Calculated properties

chlorinated (110) surface of rutile TiO2 bearing 2.6 Cl/nm² at terminal sites and 2.6 Cl/nm² at bridging sites, etch step *TiCl2 + *O + HF(g) + HF(g) → *TiCl2-F + *O-H + HF(g), where F is shared with Ti (HF splitting its H-F bond over TiCl2 and O, with a second HF as the proton's relay), at a site where one Ti atom starts bonded to O at 1.83, O at 1.84, O at 1.96, O at 2.01, Cl at 2.47, Cl at 2.50 Å, 1.15 nm² cell
functional: RPBE//r2SCAN+rVV10
remark: not checked against measurements; includes the strain of a crowded layer; other bonds change too; sensitive to the slab's thickness; the product isn't quite the equation's
energy change of reaction, separated reactants to products after desorption: 0.23 eV
energy of the adsorbed product state with respect to the separated reactants: -0.09 eV
desorption energy (E_des) of the gas-phase product: 0.33 eV

germanium (100) surface in the 2×1 reconstruction with one fluorine atom at each end of every dimer, etch step F2(g) → F (on a further Ge and a further Ge) + F (on the site's neighbour Ge), with the surface's Ge-Ge parted (the first reaction of F2 near the Ge-Ge back bond of (*Ge)2(*GeF)GeF), 1.28 nm² cell
functional: r2SCAN+rVV10
remark: this method missed its lab check on barriers; another bond may react more easily
activation energy from the adsorbed state: 0.05 eV
transition-state energy relative to the separated reactants: -0.23 eV
reverse barrier height: 4.54 eV
overall E_a (max. rise from any state to a later state): 0.05 eV

ditantalum nitride (space group P-31m, trigonal), vacancy-mediated Na diffusion, on Ta's site, paired with a vacancy of Ta, rich limits set by the pure elements or spontaneous vacancies, ignoring other compounds
functional: RPBE on r2SCAN geometries
remark: the same calculation in r2SCAN missed its lab check; diffusion in real samples may be far faster
activation energy for diffusion including vacancy formation in the tantalum-rich limit: 5.82 eV
activation energy for diffusion including vacancy formation in the nitrogen-rich limit: 4.64 eV

Al(N(CH3)2)2(EtCp)_ads → Al(N(CH3)2)(EtCp)_ads + N(CH3)2_ads on the Al-terminated Ni2Al3 (10-11) surface
functional: optB88-vdW//rev-vdW-DF2
remark: the same calculation in rev-vdW-DF2 missed its lab check; the barrier may be far too high, as the path may not begin at the reactant's lowest pose
TS energy vs. gas-phase reactant: -2.63 eV

amorphous In-Ga-O with In:Ga = 3:1, O atom (of a hydroxyl; neighbours Ga at 2.05 Å (which has 5 O), In at 2.20 Å (6 O), In at 2.47 Å (5 O); H at 1.000 Å; 1.0 Å from the defect) at interstitial H (charge +1; as a hydroxyl; nearest metals Ga at 2.4 Å, In at 2.6 Å, In at 2.7 Å, In at 2.9 Å and In at 3.1 Å)
functional: r2SCAN ΔSCF
remark: a learned potential made the glass; without the cell's charged background, about 0.2 eV higher per unit of positive charge
ΔBE(O 1s) relative to the O mean in the defect-free film: 1.21 eV

monoclinic hafnium oxide, Cu_i-Mg_Hf associate, charge -1
functional: r²SCAN
O Bader charge (mean of 2 atoms, 1.8 Å from defect centre): -1.33 e
q_Bader(O) for one atom 1.9 Å from the defect center: -1.36 e
q_Bader(O) for one atom 2.5 Å from the defect center: -1.34 e
O Bader charge (mean of 2 atoms, 2.8 Å from defect centre): -1.36 e
q_Bader(O) for one atom 3.0 Å from the defect center: -1.31 e
q_Bader(O) for one atom 3.1 Å from the defect center (lower of 2 distinct values at this distance): -1.40 e

monolayer Al2Te3 in the α-In2Se3 structure, relaxed from a polar start, fourfold metal below and sixfold above
functional: HSE06 on r2SCAN+rVV10 geometries
remark: not checked against measurements
2D sheet polarization normal to the plane (positive toward the top): -12.76 pC/m
voltage of the top-side vacuum with respect to the bottom-side vacuum: -1.441 V

Ga vacancy with added 3 H near the interface of pseudomorphic Al0.25Ga0.75N on GaN(0001), 4.2 Å into the Al0.25Ga0.75N from interface 1, the Ga face, (0001), of GaN against Al0.25Ga0.75N
functional: TASK
remark: one site in one model; one charge is only metastable; the same calculation in HSE06 missed its lab check
(+1/0) charge transition level above the VBM of GaN: -0.01 eV

initially bare rutile GeO2(110), after replacing 3.7 O per nm² by S, 1.07 nm² cell
functional: r2SCAN+rVV10
remark: a rebuilt layer, which a real surface needn't reach; sensitive to the slab's thickness
mean net atomic charge (Bader) of added S with 2 Ge neighbours: -0.68 e
r(S-Ge), average bond length for added S atoms bonded to 2 Ge: 2.229 Å

gas-phase ligand exchange Mo(CH2CHCH2)Cp(CO)2 + AlI3 → MoCpI(CO)2 + Al(CH2CHCH2)I2
functional: transition-state theory with Eckart tunneling on ωB97M-V//ωB97X-D3(BJ)
remark: not checked against measurements
log₁₀[k_∞(100 °C)/(cm³ molec⁻¹ s⁻¹)]: -23.9
log₁₀[k_∞(200 °C)/(cm³ molec⁻¹ s⁻¹)]: -20.5
log₁₀[k_∞(300 °C)/(cm³ molec⁻¹ s⁻¹)]: -19.2
log₁₀[k_∞(400 °C)/(cm³ molec⁻¹ s⁻¹)]: -18.7

Co monomer on Cu(111) with a quarter of the first-layer atoms replaced by Bi
functional: RPBE
remark: the same calculation in r2SCAN+rVV10 missed its lab check on metal adatoms; the added element's arrangement is assumed
adsorption energy referenced to the isolated gas-phase atom (negative if bound): -2.395 eV

boron nitride (space group F-43m, cubic), V_B-Be_B associate, in its lowest form at each charge
functional: HSE
remark: the spin is unsure; the pair may not be bound; not checked against measurements
acceptor level (0/1-) above E_v: 0.94 eV
shift per unit pressure of the (0/-1) defect level measured from the valence band edge, E_T − E_V: -5 meV/GPa
linear pressure coefficient of E_CBM − ε(0/-1): 8 meV/GPa

the reaction SiCl4* → SiCl3* + Cl* on Si-terminated CoSi2(111) precovered with 6.3 CH2CHCH2 per nm², 1.12 nm² cell
functional: optB88-vdW//rev-vdW-DF2
remark: the same calculation in rev-vdW-DF2 missed its lab check on clean surfaces' barriers; the barrier may be too high, as the path starts above the reactants' lowest state; the surface itself rearranges; the layer rearranges into a higher form than its reference, and a lower one may exist; the search may have missed a lower arrangement of the layer; the barrier may be too low, as DFT didn't follow the whole path
TS energy vs. gas-phase reactant: 1.70 eV

α-cristobalite SiO2 (101) with silanol number α_OH = 4.9 nm⁻² (single silanols), Y atom (in C10H10O3Y; bonded to 8 C, and to 2 O of the surface) of the adsorbed product of the step O-Y(C5H5)2* + O3 → O-Y(C5H5)(C5H5O3)* (earlier: YCp3 binds at O-H and loses Cp as CpH), coverage 0.61 per nm²
functional: r2SCAN ΔSCF on r2SCAN+rVV10 geometries
remark: its lab check passed, but had no case like this; its calibration, in a metal, may not carry over; the product may have lower forms; less sure for a transition metal in a compound
Y 3d5/2 core ionization energy (relative to the vacuum level of the surface with no adsorbate, calibrated using one experimental peak): 162.49 eV

4H-silicon carbide, Rh_Si, 4H polytype, charge 0, spin 1/2, on the hexagonal site of Si, about Cs symmetry, nucleus: Si with 4 C at 1.86 to 1.88 Å, 3.12 Å from the atom with the most spin
functional: HSE
atomic spin population (Voronoi partitioning): 0.025 electrons
local s-channel spin population (PAW-sphere projection): 0.002 electrons
p contribution to the site's PAW-sphere spin magnetisation: 0.002 electrons
d-orbital spin population in the atom's PAW sphere: 0.007 electrons

carbon (space group Fd-3m, cubic), Pd_C, net spin 3 μB at charge -1 and 2 μB at charge -2
functional: HISS
remark: such values missed their lab check
PL FWHM (0 K, hole capture, initial charge -2): 0.18 eV